Simulation summary

Compound & Symmetry & Functional & Remark & Energy of formation [eV per atom] \\
\hline
ScAl3C3 & P63/mmc & PET-OMat-S (machine-learned potential) & - & -0.41 \\
Y4AgZn & No. 123 & AM05 & doubtful: it includes the strain energy of another functional's geometry & -0.19 \\
CaMg2Hf9N3 & P-3m1 & MACE-MPA-0 (machine-learned potential) & - & -0.60 \\
NiCu6Al & No. 123 & PBEsol & - & -0.10 \\
CdHgZn4S6 & No. 156 & PBEsol & - & -0.64 \\
Mn3Co3Pt2Ni2 & P4mm & MACE-MPA-0 (machine-learned potential) & - & -0.04 \\
Bi2VAsO8 & No. 82 & AM05 & - & -1.59 \\
Y2Hf3N4 & No. 164 & r²SCAN & - & -1.77 \\